DFT results

## Ba5In [C2/m]
DFT-r2SCAN results
EFG V_zz (In): 2.88 ×10²¹ V/m²
electric field gradient asymmetry η at the indium nucleus: 0.89
magnitude of e²qQ/h at the In site: 53.8 MHz
highest nuclear quadrupole resonance frequency of indium: 8.37 MHz

## BaOs2F12 [P-1]
r2SCAN+rVV10 results
EFG V_zz (Os): -2.64 ×10²¹ V/m²
electric field gradient asymmetry η at the osmium nucleus: 0.66

## Ba2Au2Zn3 [C2/m]
DFT-r2SCAN results
EFG V_zz (Au): 24.2 ×10²¹ V/m²
electric field gradient asymmetry η at the gold nucleus: 0.27

## Rb2Mg3HgF12 [R-3m]
DFT-r2SCAN results
EFG V_zz (Hg): 10.7 ×10²¹ V/m²
electric field gradient asymmetry η at the mercury nucleus: 0.00
magnitude of e²qQ/h at the Hg site: 100 MHz
highest nuclear quadrupole resonance frequency of mercury: 50.0 MHz

## Sc3IrGa2Al3 [P-62m]
DFT-r2SCAN results
EFG V_zz (Ir): -9.30 ×10²¹ V/m²
electric field gradient asymmetry η at the iridium nucleus: 0.00

## CaIr2Zn4 [I4/mmm]
DFT-r2SCAN results
EFG V_zz (Ir): -32.3 ×10²¹ V/m²
electric field gradient asymmetry η at the iridium nucleus: 0.00

## Tl2HgZnCl6 [C2/m]
r2SCAN+rVV10 results
EFG V_zz (Hg): -33.7 ×10²¹ V/m²
electric field gradient asymmetry η at the mercury nucleus: 0.22
magnitude of e²qQ/h at the Hg site: 315 MHz
highest nuclear quadrupole resonance frequency of mercury: 159 MHz

## Mg8Au2Ga [C2/m]
DFT-r2SCAN results
EFG V_zz (Au): 5.87 ×10²¹ V/m²
electric field gradient asymmetry η at the gold nucleus: 0.61
magnitude of e²qQ/h at the Au site: 77.6 MHz
highest nuclear quadrupole resonance frequency of gold: 41.2 MHz

## Nb6Mo5Ir [Immm]
DFT-r2SCAN results
EFG V_zz (Ir): 2.60 ×10²¹ V/m²
electric field gradient asymmetry η at the iridium nucleus: 0.10
magnitude of e²qQ/h at the Ir site: 51.3 MHz
highest nuclear quadrupole resonance frequency of iridium: 25.7 MHz

## Ti2Pt2In [P4/mbm]
DFT-r2SCAN results
EFG V_zz (Pt): 16.7 ×10²¹ V/m²
electric field gradient asymmetry η at the platinum nucleus: 0.99

## PbCo(PO4)2 [C2/m]
r2SCAN+U results
EFG V_zz (Pb): -13.2 ×10²¹ V/m²
electric field gradient asymmetry η at the lead nucleus: 0.98
EFG V_zz (Co): 9.01 ×10²¹ V/m²
electric field gradient asymmetry η at the cobalt nucleus: 0.76
magnitude of e²qQ/h at the Co site: 91.5 MHz
highest nuclear quadrupole resonance frequency of cobalt: 18.4 MHz

## SrIrCu3 [Cmcm]
DFT-r2SCAN results
EFG V_zz (Ir): -8.08 ×10²¹ V/m²
electric field gradient asymmetry η at the iridium nucleus: 0.63